DFT results

compound & symmetry & system & theory & remark & result \\
\hline
OH-terminated m-HfO$_2$($\bar{1}$11) (terminal OH: 2.3 nm⁻², bridging OH: 2.3 nm⁻²) & - & O atom (in C5O5W; bonded to C; O-C 1.15 Å) of the adsorbed product of the step W(CO)6 → W(CO)5* + CO, surface coverage 0.76 nm⁻² & r²SCAN on r²SCAN+rVV10 geometries & the product may have lower forms & ground-state Bader charge of O -1.15 e; Q$_{Bader}$ of O (final state, incl. core-hole charge) -0.68 e; adsorbate's uptake of Bader electrons in response to core ionisation (overstates the charge transfer) 0.15 \\
monoclinic ZrO2 & P21/c & Hf on Zr's site next to a vacancy of O, charge +2, on the O site with 3 Zr at 2.05 to 2.16 Å & r²SCAN & - & mean QTAIM charge q(O) of 2 atoms 3.2 Å from the centre of the defect -1.32 e; Zr Bader charge (one atom, 3.3 Å from the defect center) 2.60 e; O Bader charge (one atom, 3.4 Å from the defect center) -1.35 e; mean QTAIM charge q(O) of 2 atoms 3.5 Å from the centre of the defect -1.34 e; O Bader charge (one atom, 3.6 Å from the defect center) -1.31 e; O Bader charge (one atom, 3.7 Å from the defect center) -1.36 e \\